Simulation summary

Calculations on the reaction Ta(N(CH3)2)3N* + H* → Ta(N(CH3)2)2N* + HN(CH3)2* on N-terminated ε-TaN(10-11) with rev-vdW-DF2 (remark: a lower path, on which other bonds change too, may exist) yield a transition-state Ta–N bond length for the bond being broken of 2.47 Å, a length of the forming N-H bond in the transition state of 1.25 Å, an imaginary frequency of the transition state (magnitude, rigid slab) of 866 cm^-1, a q$_{ads}$(TS), net Bader charge of -0.51 e and a zero-point energy contribution to the forward activation barrier of -0.03 eV.